With harmonic transition-state theory on RPBE//rev-vdW-DF2, we obtain for the elementary step HCOOH* → HCOO* + H* on O-covered Ru(10$\bar{1}$5) with 8.9 preadsorbed O atoms per nm² (1.35 nm² surface supercell) (remark: the layer rearranges into a higher form than its reference, and a lower one may exist; the search may have missed a lower arrangement of the layer; any barrier to entering the layer is left out) a log10 of the reaction probability per collision from the gas (300 °C, if the layer doesn't block it) of -9.4.
Calculations on the reaction Al(CH3)3* → Al(CH3)2* + CH3* on Rh(111) precovered with 1.3 hfac per nm² (1.57 nm² cell, hfac: hexafluoroacetylacetonate) with harmonic transition-state theory on rev-vdW-DF2 (remark: this method missed its lab check on clean surfaces' barriers; may be too fast, as any rise to the separated fragments isn't counted) yield a log10 of the reaction probability per collision from the gas (300 °C, if the layer doesn't block it) of 0.0.